Simulation summary

When the In<sub>0.5</sub>Al<sub>0.5</sub>As<sub>0.0625</sub>P<sub>0.9375</sub>–GaAs<sub>1−x</sub>P<sub>x</sub> (x = 0.125) heterointerface on GaAs(001) is calculated with HSE06 with spin–orbit coupling, the electron barrier from the first layer into the second is -0.098 eV, the hole barrier from the first layer into the second is -0.676 eV, the calculated first layer's gap is 2.175 eV and the calculated second layer's gap is 1.401 eV.
We ran a dielectric-dependent hybrid with spin–orbit coupling on La0.5Y0.5ScO3/CaSnO3 on CaSnO3(001) (remark: this method failed a lab check: barrier for electrons) and found that its electron barrier from the first layer into the second is -2.235 eV.
We ran HSE06 with spin–orbit coupling on the AlAs<sub>1−x</sub>P<sub>x</sub> (x = 0.625)–Al<sub>0.625</sub>Ga<sub>0.375</sub>As<sub>0.5</sub>P<sub>0.5</sub> heterointerface on GaP(001) and found that its electron barrier from the first layer into the second is 0.230 eV, its hole barrier from the first layer into the second is -0.292 eV, its calculated first layer's gap is 1.904 eV and its calculated second layer's gap is 1.843 eV.
When Hg0.3125Zn0.6875S0.625Se0.375/ZnSe0.875Te0.125 on GaAs(001) is calculated with HSE06 with spin–orbit coupling, the electron barrier from the first layer into the second is 0.697 eV, the hole barrier from the first layer into the second is -0.353 eV, the calculated first layer's gap is 1.727 eV and the calculated second layer's gap is 2.072 eV.